crystal & space group & case & theory & remark & highest Γ-point phonon frequency [cm^-1] \\
\hline
rhombohedral Mg$_5$S$_4$Se & R3m & - & MACE-MPA-0 (machine-learned potential) & without LO-TO splitting & 399 \\
Tl2AlH5 & P4/mmm & - & PBEsol & without LO-TO splitting & 1431 \\
NaTl2GaF6 & P-3m1 & - & PET-MAD-S 1.6 (machine-learned potential) & without LO-TO splitting & 508 \\
monoclinic WAs$_2$ & C2/m & ε$_{biax}$ = +2.4% in the (010) plane, all other strains zero & r2SCAN & without LO-TO splitting & 257 \\
triclinic YPSe$_4$ & P$\bar{1}$ & at a pressure of 0.5 GPa & r2SCAN+D3(BJ) & without LO-TO splitting & 475 \\
hexagonal CaAuAs & P6$_3$mc & - & BEEF-vdW & without LO-TO splitting & 207 \\
In4Co & I4/m & on the lattice of Mg4Co & PBEsol & without LO-TO splitting & 205 \\
Ta2Fe2Ir3Rh & Fmmm & - & r2SCAN & without LO-TO splitting & 243 \\
hexagonal KBC & P6$_3$/mmc & - & PET-OMAD-S (machine-learned potential) & without LO-TO splitting & 930 \\
rhombohedral MgCd$_4$Se$_5$ & R3m & (0001) plane strained biaxially by +2.4% & HSE06 & without LO-TO splitting & 294 \\
monoclinic HfMoGe$_4$ & C2/m & - & PET-OMat-S (machine-learned potential) & without LO-TO splitting & 212 \\
Pt2Mo-type VNi$_2$ & Immm & (010) plane strained biaxially by -0.8% & r2SCAN & without LO-TO splitting & 283 \\